First-principles data

* a-InGaZnO$_4$ obtained at a quenching rate of 270 K ps⁻¹, O atom (bonded to 2 In and 1 Ga; 2.07 Å from the defect) at interstitial H (charge +1; as a hydroxyl; nearest metals In at 2.7 Å, Zn at 2.8 Å, In at 2.8 Å, In at 3.1 Å and In at 3.1 Å): LAK on r²SCAN geometries (remark: such values missed their lab check; a learned potential made the glass; includes a lasting rearrangement of the glass) nuclear quadrupole coupling constant C_Q of ¹⁷O 3.35 MHz
* non-crystalline In–Ga–Zn oxide with [In]:[Ga]:[Zn] = 2:1:1, O atom (bonded to 1 In, 1 Ga and 1 Zn; 2.91 Å from the defect) at an O vacancy holding one H (charge -1; as H on metal; the missing O was bonded to 1 Ga and 2 Zn; nearest metals Zn at 1.6 Å, Ga at 1.6 Å, Zn at 2.2 Å, Zn at 2.6 Å and In at 3.3 Å): HSE06 on r²SCAN geometries (remark: such values missed their lab check; a learned potential made the glass; the structure isn't a minimum in HSE06; it may ionize in a larger cell; metals trap two of the electrons, and in HSE06 such forms are almost never as stable as charge +1) nuclear quadrupole coupling constant C_Q of ¹⁷O 4.52 MHz
* amorphous indium-zinc oxide (2:1 In:Zn), O atom (bonded to 3 In; 2.57 Å from the defect) at interstitial H (charge -1; as H on metal; nearest metals Zn at 1.6 Å, Zn at 1.7 Å, In at 3.0 Å, Zn at 3.3 Å and In at 3.4 Å): r²SCAN (remark: such values missed their lab check; a learned potential made the glass; usually not the lowest form at this charge) nuclear quadrupole coupling constant C_Q of ¹⁷O 4.09 MHz, electric field gradient asymmetry parameter 0.60
* In$_2$O$_3$ with an amorphous structure, O atom (bonded to 3 In; to 4 In without the defect; 2.03 Å from the defect) at an O vacancy (charge +2; the missing O was bonded to 3 In; nearest metals In at 2.1 Å, In at 2.5 Å, In at 3.3 Å, In at 3.4 Å and In at 3.5 Å): LAK on r²SCAN geometries (remark: such values missed their lab check; a learned potential made the glass; includes a lasting rearrangement of the glass; the sign means little, as η is near 1) nuclear quadrupole coupling constant C_Q of ¹⁷O 3.75 MHz
* non-crystalline In–Ga–Zn oxide with [In]:[Ga]:[Zn] = 2:1:2, O atom (bonded to 2 In and 1 Zn at 1.96 to 2.05 Å), melt-quench model no. 1, without defects: r²SCAN with semicore states (remark: such values missed their lab check; a learned potential made the glass) nuclear quadrupole coupling constant C_Q of ¹⁷O -4.03 MHz
* Ga$_2$O$_3$ with an amorphous structure, O atom (bonded to 3 Ga at 1.84 to 1.91 Å) (the higher in coupling of 2 such), melt-quench model no. 1, without defects: r²SCAN (remark: such values missed their lab check; a learned potential made the glass) nuclear quadrupole coupling constant C_Q of ¹⁷O 5.51 MHz, electric field gradient asymmetry parameter 0.25
* amorphous In-Ga-Zn oxide (In:Ga:Zn = 1:4:1), O atom (bonded to 2 In and 2 Ga; 2.77 Å from the defect) at interstitial H (charge -1; as H on metal; nearest metals Ga at 1.6 Å, Ga at 2.2 Å, Ga at 3.2 Å, Ga at 3.3 Å and In at 3.4 Å): r²SCAN (remark: such values missed their lab check; a learned potential made the glass; usually not the lowest form at this charge; includes a lasting rearrangement of the glass) nuclear quadrupole coupling constant C_Q of ¹⁷O -1.78 MHz, electric field gradient asymmetry parameter 0.82
* non-crystalline In–Ga–Zn oxide with [In]:[Ga]:[Zn] = 4:2:3, O atom (bonded to 3 In and 1 Ga; 2.64 Å from the defect) at an O vacancy (charge 0; the missing O was bonded to 3 In and 1 Zn; nearest metals Zn at 1.8 Å, In at 2.1 Å, In at 2.6 Å, In at 2.7 Å and Ga at 3.1 Å): LAK on r²SCAN geometries (remark: such values missed their lab check; a learned potential made the glass) nuclear quadrupole coupling constant C_Q of ¹⁷O 1.53 MHz